We ran HSE06 on a Ge vacancy with added 4 H near the interface of pseudomorphic Si0.5Ge0.5 on Si(001) (3.5 angstroms inside the Si0.5Ge0.5 from interface 1) (remark: one site in one model; not checked against measurements) and found that its dissociation energy into 4 free H atoms, Fermi level at midgap of Si0.5Ge0.5 is 10.87 eV and its dissociation energy into 4 free H atoms, Fermi level at the CBM of Si0.5Ge0.5 is 10.18 eV.
We ran HSE06 on a Si vacancy with added 4 H near the interface of Si4O5N2 on Si(001) (at a depth of 3.4 Å in the Si from interface 1) (remark: one site in one model; a nearby site is lower; a lower state of another sort isn't counted; not checked against measurements) and found that its energy released on binding 4 free H atoms, EF = E_VBM of Si is 12.56 eV and its binding energy of 4 H atoms with respect to free atoms, positive for bound, Fermi level at the Si conduction-band edge is 12.24 eV.